First-principles data

| compound | case | method | remark | result |
|---|---|---|---|---|
| surface reaction SiHI2* → SiI2* + H* on CsCl-type RuSi (110), Ru/Si-terminated, carrying 14.4 F per nm² beforehand | lateral cell area: 0.97 nm² | harmonic transition-state theory on rev-vdW-DF2 | this method missed its lab check on clean surfaces' barriers; the surface itself rearranges; the layer rearranges into a lower form than its reference; an adsorbed state may be short-lived; the layer has a lower arrangement that the search missed; the search may have missed a lower arrangement of the layer; may include a further rebuilding of the surface; the layer is metastable; only an estimate, as no saddle converged; may be too fast, as any rise to the separated fragments isn't counted | log10 of the site-normalized backward rate constant in s⁻¹ at unit coverages, 300 °C 2.8 |
| the reaction Si2H6* + Cl* → SiH3SiH2* + HCl* on Ru(0001) precovered with 5.9 Cl per nm² | 1.02 nm² cell | harmonic transition-state theory on rev-vdW-DF2 | this method missed its lab check on clean surfaces' barriers; an adsorbate has partly split; the barrier may be too high, as the path starts above the reactants' lowest state; a lower path, on which other bonds change too, may exist; the barrier may be too low, as DFT didn't follow the whole path | log10 of the site-normalized backward rate constant in s⁻¹ at unit coverages, 300 °C 0.0 |
| the reaction HCOOH* → HCO* + OH* on Mo(321) precovered with 7.2 Cl per nm² | 1.11 nm² cell | harmonic transition-state theory on optB88-vdW//rev-vdW-DF2 | the same calculation in rev-vdW-DF2 missed its lab check on clean surfaces' barriers | log10 of the site-normalized backward rate constant in s⁻¹ at unit coverages, 300 °C -4.5 |
| reaction Mo(NH2)Cp2* + H* → Mo(NH2)(Cp)* + CpH* on Mo/N-terminated β-Mo2N(001) | - | harmonic transition-state theory on r2SCAN+rVV10//rev-vdW-DF2 | the same calculation in rev-vdW-DF2 missed its lab check on barriers; only an estimate, as no saddle converged | log10 of the site-normalized backward rate constant in s⁻¹ at unit coverages, 300 °C -11.6 |
| the reaction Al(CH3)3F* + RuF4* → Al(CH3)2F* + Ru(CH3)F4* on Al/Ru-terminated RuAl(110) | - | harmonic transition-state theory on RPBE//rev-vdW-DF2 | the path may not begin at the reactant's pose; further bonds break past the saddle | log10 of the site-normalized backward rate constant in s⁻¹ at unit coverages, 300 °C -0.6 |
| reaction Cu(hfac)(cod)* + O* → Cu(cyclo[CH2CH2CHCHCH2CHCHCH])(hfac)* + OH* on Cu(111) | cod: 1,5-cyclooctadiene, hfac: hexafluoroacetylacetonate | harmonic transition-state theory on RPBE//rev-vdW-DF2 | - | log10 of the site-normalized backward rate constant in s⁻¹ at unit coverages, 300 °C 7.4 |
| dissociation step O2(a) → 2 O(a) over Rh(211) with a Cp ligand density of 1.7 nm⁻² | lateral cell area: 1.78 nm² | harmonic transition-state theory on optB88-vdW//rev-vdW-DF2 | the same calculation in rev-vdW-DF2 missed its lab check on clean surfaces' barriers; the search may have missed a lower arrangement of the layer | log10 of the site-normalized backward rate constant in s⁻¹ at unit coverages, 300 °C -9.7 |
| dissociation of adsorbed Ir(CH2CHCH2)3 to adsorbed Ir(CH2CHCH2)2 and CH2CHCH2 on the Ir(111) surface with CH3C preadsorbed at a coverage of 3.7 nm⁻² | lateral cell area: 1.61 nm² | harmonic transition-state theory on RPBE//rev-vdW-DF2 | - | log10 of the site-normalized backward rate constant in s⁻¹ at unit coverages, 300 °C -12.7; log10 γ (reaction probability per gas-phase collision with the surface, no blocking by the layer, 300 °C) -25.3 |